DFT (PBEsol) predicts that Ga4Al2Sb2PN3 (space group Pm) (uniaxially strained by +1.6% along [001]) has a mean atomic volume of 18.3 Å³/atom.
GW (G₀W₀@PBE) predicts that In2SeS (space group P63mc) (P = 4 GPa) has a calculated lowest direct bandgap of 1.472 eV.
DFT (PBE) predicts that Ta3NbO10 (space group Amm2) has an a-axis lattice constant of 7.214 Å, a cell parameter along the b axis of 7.204 Å, a c-axis lattice parameter of 9.540 Å, a crystal density of 5.330 g/cm³ and a mean NN distance of 1.880 Å.
DFT (PBEsol) gives Fe6CoPdNi2 (space group P4mm) (+3% uniaxial strain along [100]) a DOS near EF (about ±0.2 eV) of 0.997 states/eV per atom, a spin polarisation near the Fermi level of -53.42 %, a highest spin moment of any atom of 2.818 μB, a strain energy of 2.647 meV atom⁻¹ and a longitudinal stress in uniaxial tension (+) or compression (−) of 1.946 GPa.
rigid-ion Morse (force field) gives MgCoO2 (space group Pmn21) a mean atomic volume of 12.0 Å³/atom.
DFT (PBEsol) gives Na2YTe2F (space group Cmmm) a conduction-band effective mass of 0.32 m_e.
DFT (PBE) predicts that HfSi4C5 (space group P3m1) (remark: doubtful: it includes the strain energy of another functional's geometry) has a ΔEf of -0.12 eV per atom.
MACE-MPA-0 (machine-learned potential) predicts that CaZnO2 (space group C2/m) has a B0 of 111 GPa.